First-principles data

compound, symmetry, case, theory, remark, result
Au5SiSb, P4/mmm, -, GGA-PBEsol, -, a-axis lattice constant 4.295 Å; length of lattice vector c 6.957 Å
PbTe3, P4/nmm, -, r2SCAN meta-GGA, -, density of states within about 0.2 eV of the Fermi energy 0.467 states/eV per atom
BaAg2Al2, P4/nmm, "(100)-oriented surface, d_slab = 6.9 Å", WC, -, WF 2.73 eV
Mo2As2P, Cm, -, DFT-LDA, -, density of states within about 0.4 eV of the Fermi energy 0.430 states/eV per atom
Hf2N, Pnnm, "(010)-oriented surface, d_slab = 5.4 Å", r2SCAN meta-GGA, -, WF 3.73 eV
Y6PdBi2, P-62m, "(10-10)-oriented surface, d_slab = 21.7 Å", HSE06 hybrid DFT, doubtful: it includes the strain energy of another functional's geometry, surface formation energy 0.78 J/m²
Lu3ScIn2F14, Imm2, -, GGA-PBEsol, -, volume 15.7 Å³/atom
PbSnSSe, R3m, "(11-20)-oriented surface, d_slab = 6.3 Å", HSE06 hybrid DFT, "doubtful: the cells may differ in a second way, such as a distortion that only some of them made, so their differences needn't come from the stated change", surface formation energy 0.36 J/m²
Y4SiSbTe2, P2/m, -, PET-OMat-S (machine-learned potential), -, heat of formation -1.23 eV per atom
YPd3S4, Pm-3n, -, GGA-PBEsol, -, density of states within about 0.4 eV of the Fermi energy 0.292 states/eV per atom
TiNi2Cu, P4/mmm, "(110)-oriented surface, d_slab = 10.7 Å", r2SCAN+rVV10, -, surface formation energy 2.13 J/m²
Co2TeO3Cl2, -, "N atom occupying an O lattice site (site 2 of 2) in a sheet, 1/12 substitution", GGA-PBEsol, -, a-axis lattice constant 4.904 Å; b 6.372 Å; out-of-plane distance between the outermost atoms 8.281 Å; mean dopant–neighbour distance over the 3 closest atoms 1.867 Å; relative change in area per atom -0.879 %
W2Ni3IrCo2, Pm, -, HSE06 hybrid DFT, -, calculated VBM–CBM gap 0.00 eV
LiCrSe2, R-3m, "(11-20)-oriented surface, d_slab = 11.0 Å", HSE06 hybrid DFT, -, ionization potential 5.45 eV
GeSSe, -, sheet, r2SCAN+D3(BJ), doubtful, E_vac − E_CBM 3.90 eV
HfNbCS, P-6m2, "(11-20)-oriented surface, d_slab = 5.0 Å", GGA-PBEsol, -, WF 3.67 eV
MgLaGa2Al, I-4m2, "(100) surface, 8.6 Å film", r2SCAN meta-GGA, -, WF 3.91 eV
Mg2Zn5S6Se, R3m, "In atom occupying a Zn lattice site (site 5 of 5), 1/15 substitution", DFT-LDA, "doubtful: the moment doesn't fit the electron count, so bands are partly filled on this k-mesh", total spin moment per cell 0.875 μB; maximum local spin moment 0.367 μB
PbSeO4, P21/c, "neutral O vacancy (site 3 of 4), 24-atom cell, from the pure elements", DFT-LDA, doubtful: it includes the strain energy of another functional's geometry, E_form 1.20 eV
SrCaGa4O8, Imm2, "neutral Sr self-interstitial, 28-atom simulation cell", HSE06 hybrid DFT, -, largest atomic shift in the host crystal 2.440 Å
AgZnGa, I4mm, "(100)-oriented surface, d_slab = 12.1 Å", HISS, doubtful: it includes the strain energy of another functional's geometry, surface formation energy 0.76 J/m²
Y6Si2AsTe3, P-1, "neutral Te vacancy defect (site 2 of 2), 36-atom cell, chemical potentials of the pure elements", SevenNet-0 (machine-learned potential), -, E_form 3.60 eV
Zn2GeO4, R-3, "In substituting for Zn (site 1 of 2), 1 in 12", optB88-vdW, doubtful: it includes the strain energy of another functional's geometry, substitution energy 1.32 eV
Ti4NbAl5, Cm, -, HSE06 hybrid DFT, -, density of states within about 0.4 eV of the Fermi energy 0.502 states/eV per atom
TaB, Cmcm, "Nb atom occupying a Ta lattice site, 1/14 substitution", SevenNet-l3i5 (machine-learned potential), -, substitution energy 0.04 eV
Y4AuAl3, P4/mmm, "(110)-oriented surface, d_slab = 7.6 Å", HSE06 hybrid DFT, -, WF 3.65 eV
SrMnTeO6, P312, "(11-20) surface, 10.2 Å film", HSE12, -, total magnetic moment per atom 0.33 μ_B/atom
SrBeAsH, P3m1, -, SevenNet-0 (machine-learned potential), without LO-TO splitting, ω_max(Γ) 1219 cm⁻¹
SrMnSi, -, "(100)-oriented slab, ca. 10 Å thick, in the ordered crystal's own setting", HSE06 hybrid DFT, -, total magnetic moment per atom 1.07 μ_B/atom
Co2FeIn, Immm, -, PBEsol+DMFT, -, maximum long-time d-shell magnetic moment in the paramagnetic phase 2.652 μB; largest instantaneous d-electron local moment 2.833 μB
InGa2Al3Sb6, R3, -, r2SCAN meta-GGA, -, electron band mass 0.07 m_e
Mg2PtPd, Cmmm, "neutral Pd-on-Pt antisite, 32-atom cell", HSE06 hybrid DFT, -, density of states within about 0.4 eV of the Fermi energy 0.203 states/eV per atom